According to RPBE + harmonic transition-state theory on rescaled r²SCAN geometries and vibrations, interstitial boron diffusion in hexagonal Si2 V1 (P6222) (B2H6/H2 atmosphere with 1 bar of each gas, along the fastest direction [001], extrapolated from the dilute regime assuming no compound forms) (remark: not checked against measurements; reaching this path from the most stable site may cost more) has a base-10 logarithm of the permeability in atoms per meter per second at 100 °C of -18.6 and a base-10 logarithm of the permeability in atoms per meter per second at 400 °C of 2.0.